With r²SCAN molecular dynamics, we obtain for the recoil ejection of Si from the surface of rearranged form of bare β-Si3N4(0001) (kick along the outward normal to the Si atom, which has 4 Si-N bonds to the surface and lies 0.61 Å below the highest atom, 1.50 nm² cell at 0 K, one trajectory after a recoil of 19.68 eV) a kinetic energy of the Si along the normal (at 4.74 fs) of 17.06 eV, a kinetic energy of the Si along the normal (at 9.93 fs) of 14.47 eV, a kinetic energy of the Si along the normal (at 14.57 fs) of 12.43 eV, a kinetic energy of the Si along the normal (at 20.62 fs) of 10.17 eV, a kinetic energy of the Si along the normal (at 27.5 fs) of 7.37 eV and a kinetic energy of the Si along the normal (at 34.11 fs) of 5.63 eV.